First-principles data

We ran DFT (r2SCAN) on the Ta_Y defect in YPt₂Cu in I4/mmm, #139 (1-in-8 replacement) and found that its cell length a is 4.116 angstrom, its c-axis lattice parameter is 7.868 angstrom, its average distance from the dopant site to its 12 nearest neighbors is 2.773 angstrom and its per-atom volume change ΔV/V_0 is -1.566 %.
We ran DFT (r2SCAN) on the Si_Ga defect (site 4 of 5) in Ga₅AlP₂As₄ in Pmm2, #25 (1-in-10 replacement) and found that its cell length a is 3.982 angstrom, its b-axis lattice constant is 3.953 angstrom, its c-axis lattice parameter is 16.62 angstrom, its average distance from the dopant site to its 4 nearest neighbors is 2.340 angstrom and its per-atom volume change ΔV/V_0 is -0.533 %.
When the C_N defect (next to 4 In and 2 Sc) in Sc₃In₂AlN₆ in P2/m, #10 (x_C = 16.7%) is calculated with DFT (r2SCAN), the cell length a is 5.565 angstrom, the b-axis lattice constant is 3.152 angstrom, the c-axis lattice parameter is 7.884 angstrom, the average distance from the dopant site to its 6 nearest neighbors is 2.312 angstrom and the per-atom volume change ΔV/V_0 is 1.907 %.
We ran DFT (r2SCAN) on Pt substituting for Ir in IrAl3 in P63/mmc (5.56% Pt) and found that its cell length a is 4.275 angstrom, its c-axis lattice parameter is 7.739 angstrom, its average distance from the dopant site to its 11 nearest neighbors is 2.694 angstrom and its per-atom volume change ΔV/V_0 is 0.139 %.